Q: What does isotropic Eliashberg theory in r2SCAN give for MoBeGa2 [I4/mmm]?
A: The isotropic Eliashberg Tc (r2SCAN) is 0.0 K.

Q: What does HSE06 give for ZrSn [F-43m]?
A: The calculated min. direct gap is 0.64 eV and the D_calc is 4.90 g/cm3.